Simulation summary

| Compound | Symmetry | Case | Theory | Remark | Result |
|---|---|---|---|---|---|
| B2 PdAl | Pm-3m | +0.8% biaxial strain in the (001) plane | hybrid DFT (HSE06) | doubtful: the k-mesh, or the interpolation on it, may be too coarse | strain-induced change in total energy 1.306 meV per atom; average of the two in-plane principal stresses (tension taken as positive) 1.721 GPa |
| C4O2S4 | No. 14 | - | r2SCAN+D3(BJ) | - | hole conductivity effective mass (directional harmonic mean) 3.323 m0 |